DFT results

Q: What does r2SCAN give for NbNiSi in Pnma?
A: The highest phonon frequency is 427 cm-1, the mean phonon frequency is 250 cm-1, the Debye temperature of the mean phonon frequency is 480 K, the widest phonon gap is 104 cm-1, the zero point energy is 46.5 meV/atom and the isochoric specific heat at 298 K is 0.364 J/(g K).

Task: estimate the r2SCAN result for ThNCl in P4/nmm.
Answer: highest phonon frequency 674 cm-1, highest longitudinal phonon frequency at gamma 633 cm-1, mean phonon frequency 253 cm-1, Debye temperature of the mean phonon frequency 485 K, widest phonon gap 118 cm-1 and zero point energy 47.0 meV/atom